{"formula": "(2×1)-reconstructed Ge(100) surface with each dimer atom capped by a single H", "case": "etch step (*Ge)2(*GeH)GeF + HF(g) + H2O(g) → (*Ge)2GeF2 + *GeH2 + H2O(g) (HF breaking the Ge-Ge dimer bond, with H2O as the proton's relay), 1.28 nm² surface cell", "xc": "HSE06-D3(BJ)//r2SCAN+rVV10 with a ωB97M-V cluster correction", "remark": "r2SCAN+rVV10 missed its lab check on barriers", "reaction barrier measured from the adsorbed initial state [eV]": 1.46}
{"formula": "slab of Pca2_1 Hf0.5Zr0.5O2(111) in contact on both sides with the (111) surface of short-circuited iridium electrodes", "case": "6 cation planes thick, ordered alloy, fcc Ir strained to fit the film, abrupt single-domain model, polarization counted from cubic fluorite, polarized from bottom to top, with one O vacancy just above cation plane 4 from the bottom (by its place in the cubic fluorite), on a site that is threefold in the bulk, one per 45 Å², neutral cell", "xc": "PBEsol with a finer k-mesh on r2SCAN+rVV10 geometries", "remark": "not checked against measurements; includes a local reversal of the film's polarization; the defect may be spread over several sites; includes a change in the film far from the defect; includes a slide or shear of the stack", "VFE (uncorrected, relative to O2 at 0 K) [eV]": 3.74}
{"formula": "rutile SnO2", "sg": "P42/mnm", "case": "Hf on Sn's site, neutral", "xc": "HSE06 (partly with r2SCAN force constants) + T-matrix", "remark": "not checked against measurements", "ν_res, lowest resonant scattering frequency of phonons, sharp or broad, from phase shifts [THz]": 2.7}
{"formula": "amorphous indium gallium zinc oxide with an atomic ratio of In:Ga:Zn = 2:3:1", "case": "O atom (bonded to 3 Ga at 1.86 to 2.09 Å), non-defective cell, melt-quench realization 7", "xc": "r2SCAN", "remark": "such values missed their lab check; a learned potential made the glass", "nuclear quadrupole coupling constant C_Q of ¹⁷O [MHz]": 4.20, "EFG asymmetry parameter η": 0.54}
{"formula": "cubic yttrium sesquioxide", "sg": "Ia-3", "case": "Zn at the Y position, charge +1, spin 1, on the Y site with 6 O at a mean 2.28 Å, about C2 symmetry, nucleus: Y with 6 O at 2.21 to 2.34 Å, 2.34 Å from the atom with the most spin, mean of 2 alike", "xc": "HSE06", "remark": "a lower, rearranged state exists; the isotropic part lacks core polarization", "yttrium-89 principal hyperfine coupling closest to zero [MHz]": 2.85, "⁸⁹Y HFC principal value (middle in magnitude) [MHz]": 2.97, "largest-magnitude principal component of A(⁸⁹Y) [MHz]": 3.08}
{"formula": "O vacancy in the vicinity of the a-SiO2/a-Hf0.5Zr0.5O2 interface", "case": "distance from interface 1 into the amorphous Hf0.5Zr0.5O2: 0.3 Å", "xc": "HSE06", "remark": "one site in one model; a metastable level; a lower structure may be missing; this method missed its lab check", "+2/+1 trap level above the valence band edge of amorphous Hf0.5Zr0.5O2 [eV]": 4.09}
{"formula": "Ti diffusion along the Σ3(111)[1-10] symmetric tilt GB in fcc Ir", "xc": "RPBE", "remark": "the same calculation in r2SCAN missed its lab check", "solute segregation energy from the preferred site in bulk iridium (negative for binding) [eV]": -0.12}
{"formula": "alpha-dibismuth tritelluride", "case": "Sn at the Bi position", "xc": "r2SCAN+rVV10 with HSE06 band edges", "remark": "spin-orbit coupling matters here, and is left out; this method missed its lab check", "acceptor ionization energy (0/-1) [eV]": 0.08, "trap depth Ec − Et (0/-1) [eV]": 0.77}
{"formula": "Hf0.25Zr0.75O2:Ca (Pca2₁, 6.25% cation-site substitution, 3.12% of O sites vacant for charge balance)", "case": "zero pressure, one Zr23Hf7Ca2O62 SQS", "xc": "r2SCAN+rVV10", "remark": "not checked against measurements", "⟨ε∞⟩": 4.84}
{"formula": "diamond cubic elemental silicon", "sg": "Fd-3m", "case": "Co interstitial defect next to substitutional Zn, charge -1, spin 1, about C3v symmetry, nucleus: Si with 3 Si at 2.34 Å, 1 Zn at 2.43 Å and 1 Co at 2.65 Å, 2.65 Å from the atom with the most spin, mean of 3 alike", "xc": "r2SCAN on HSE06 geometries", "remark": "the isotropic part lacks core polarization", "A_iso(²⁹Si) [MHz]": -28.2, "axial component b of the ²⁹Si hyperfine tensor (A∥ = a + 2b) [MHz]": -2.37}
{"formula": "non-defective O atom near the HfO2/Si(001) interface", "case": "0.3 Å into the amorphous HfO2 from interface 1, the upper (001) face of Si against HfO2, total charge +1, reaction: H in a bond of the channel → H on the interface's O", "xc": "r2SCAN", "remark": "one path at one site in one model; not checked against measurements", "reaction energy [eV]": 0.71}
{"formula": "zinc-blende-type GaN alloyed with Be and Hf at cation fractions of 8.33% and 8.33%, respectively", "case": "zero pressure, one Ga40Be4Hf4N48 SQS", "xc": "r2SCAN+rVV10", "ECN of N": 4.0, "average bond distance of N to its bonded neighbors [Å]": 1.941}
{"formula": "gaseous TiCl2(OMe)2", "case": "name: dichlorodimethoxotitanium", "xc": "G0W0@ωB97X-D3(BJ)//ωB97X-D3(BJ)", "remark": "not checked against measurements", "negative of the energy of occupied level 13 relative to vacuum, counted from the highest, degenerate levels grouped [eV]": 31.0}
{"formula": "tetragonal (P42/nmc) ZrO2 with Ca on 3.12% of the cation sites, compensating vacancies on 1.56% of the O sites and uncompensated vacancies on 3.12% of the O sites", "case": "stress-free, one quasi-random Zr31CaO61 cell", "xc": "LDA", "remark": "the same calculation in r2SCAN+rVV10 missed its lab check", "ΔE relative to the polar Pca2_1 phase [meV per formula unit]": -9.4}
{"formula": "the gas-phase dissociative electron attachment e⁻ + Sn(hmds)(OH) → Sn(hmds)⁻ + OH", "case": "hmds: bis(trimethylsilyl)amido", "xc": "B2GP-PLYP-D3(BJ)//ωB97X-D3(BJ)", "remark": "not checked against measurements", "reaction threshold energy from thermochemistry at 0 K [eV]": 2.95}
{"formula": "gaseous Ta(CH2SiMe3)Cl4", "case": "name: tetrachloro(trimethylsilylmethyl)tantalum", "xc": "G0W0@ωB97X-D3(BJ)//ωB97X-D3(BJ)", "remark": "not checked against measurements", "negative of the energy of occupied level 13 relative to vacuum, counted from the highest, degenerate levels grouped [eV]": 14.2, "negative of the energy of occupied level 14 relative to vacuum, counted from the highest, degenerate levels grouped [eV]": 14.6, "negative of the energy of occupied level 15 relative to vacuum, counted from the highest, degenerate levels grouped [eV]": 14.7, "negative of the energy of occupied level 16 relative to vacuum, counted from the highest, degenerate levels grouped [eV]": 15.2, "negative of the energy of occupied level 17 relative to vacuum, counted from the highest, degenerate levels grouped [eV]": 15.9, "negative of the energy of occupied level 18 relative to vacuum, counted from the highest, degenerate levels grouped [eV]": 22.1}
{"formula": "Si2H6 adsorbed on an α-cristobalite SiO2(101) slab carrying 4.9 F per nm²", "case": "coverage 0.61 × 10¹⁴ cm⁻², molecular state", "xc": "RPBE-D3//r2SCAN+rVV10", "remark": "not checked against measurements", "E_ads (negative for stable adsorption) [eV]": -0.29}
{"formula": "the reaction CH3OH* → CH3* + OH* on Mo(321) precovered with 1.2 C6H6 per nm²", "case": "1.67 nm² cell", "xc": "harmonic transition-state theory on r2SCAN+rVV10//rev-vdW-DF2", "remark": "the same calculation in rev-vdW-DF2 missed its lab check on clean surfaces' barriers", "log10 k_fwd (s⁻¹) at 200 °C": 6.9, "log10 k_fwd (s⁻¹) at 300 °C": 8.1, "log10 k_fwd (s⁻¹) at 400 °C": 9.0, "log10 of the site-normalized backward rate constant in s⁻¹ at unit coverages, 300 °C": -14.7}
{"formula": "monoclinic ZrO2", "sg": "P21/c", "case": "C on O's site, on the O site with 3 Zr neighbours at a mean 2.09 Å, net spin 0 μB at charge +6 and 1 μB at charge +5", "xc": "r2SCAN", "remark": "it has rearranged away from the named sites; one charge is never the lowest (negative U); an unsure charge correction; the host also self-traps holes; from an extrapolated curve; such barriers missed their lab check, and real ones can be far lower", "Marcus barrier for hole capture in charge state +5 [eV]": 0.03}
{"formula": "amorphous Ga-Zn oxide (Ga:Zn = 1:2)", "case": "O atom (bonded to 4 Zn; 2.71 Å from the defect) at an O vacancy holding two H (charge +2; as one H on metal and a hydroxyl; the missing O was bonded to 1 Ga and 3 Zn; nearest metals Ga at 1.7 Å, Zn at 2.3 Å, Zn at 2.8 Å, Zn at 3.0 Å and Zn at 3.4 Å)", "xc": "LAK on r2SCAN geometries", "remark": "such values missed their lab check; a learned potential made the glass; the sign means little, as η is near 1", "nuclear quadrupole coupling constant C_Q of ¹⁷O [MHz]": 1.15}
{"formula": "SiCl4(ads) on C54-TiSi2(111) (Si-term., 13.2 F/nm² preadsorbed)", "case": "surface cell area 1.36 nm²", "xc": "r2SCAN+rVV10//rev-vdW-DF2", "remark": "the same calculation in rev-vdW-DF2 missed its lab check on clean surfaces; the surface itself rearranges; the layer rearranges into a lower form than its reference; the layer has a lower arrangement that the search missed; the search may have missed a lower arrangement of the layer; may include a further rebuilding of the surface; the layer is metastable", "adsorption energy (negative values indicate binding) [eV]": -0.37, "E_ads − E_ads(clean surface), positive if weaker [eV]": 0.02}
{"formula": "the reaction Ru(chd)(CO)3* → Ru(chd)(CO)2* + CO* on Al-terminated RuAl(100) precovered with 16.1 H per nm²", "case": "1.61 nm² cell, chd: 1,3-cyclohexadiene", "xc": "RPBE//rev-vdW-DF2", "remark": "the saddle has no imaginary mode on a rigid slab; the saddle is mainly another motion than the bond's breaking", "ETS − EIS, with the adsorbed reactant as initial state [eV]": 0.77, "transition-state energy relative to the gas-phase reactant [eV]": 0.78, "ΔEa,app (covered − clean), with gas-phase reference states [eV]": -0.15}
{"formula": "amorphous indium gallium zinc oxide with an atomic ratio of In:Ga:Zn = 1:1:2", "case": "Ga atom (neighbours O at 1.84, 1.84, 1.88 and 2.11 Å; H at 1.90 Å; nearest metal Zn at 2.94 Å; 1.9 Å from the defect) at an O vacancy holding one H (charge 0; as H on metal; the missing O was bonded to 1 In, 1 Ga and 2 Zn; nearest metals In at 1.6 Å, Zn at 2.3 Å, Zn at 2.4 Å, Ga at 2.4 Å and Ga at 3.5 Å)", "xc": "HSE06 on r2SCAN geometries", "remark": "a learned potential made the glass; this form is never the stable one in HSE06", "l = 0 component of the spin population in the atom's PAW augmentation sphere [electrons]": 0.005, "p-projected spin density integrated over the atomic PAW sphere [electrons]": 0.015, "atomic d spin population ρd within the PAW radius [electrons]": 0.009}
{"formula": "monoclinic (P21/c) Hf0.5Zr0.5O2 with La on 12.5% of cation sites and F on 6.25% of anion sites", "case": "zero pressure, one Hf14Zr14La4O60F4 SQS", "xc": "PBEsol", "mean static relative permittivity at constant strain": 20.5, "smallest principal value of εr^S (static)": 18.3, "ε2^S (static, ε1^S ≤ ε2^S ≤ ε3^S, principal values)": 20.2, "largest principal low-frequency dielectric constant, clamped (fixed strain)": 23.0}